| crystal | symmetry | theory | remark | semilocal electron affinity [eV] | semilocal ionisation energy [eV] |
|---|---|---|---|---|---|
| Mn1 O6 Sm2 Ti1(010) slab | P21/c | r2SCAN+U+rVV10 | 4f levels left out | 2.77 | 4.84 |